First-principles data

| Formula | Symmetry | System | Functional | Theoretical band-gap energy [eV] |
|---|---|---|---|---|
| C4H20B4F2N2O6 | P-1 | at a pressure of 3 GPa | rVV10 | 3.49 |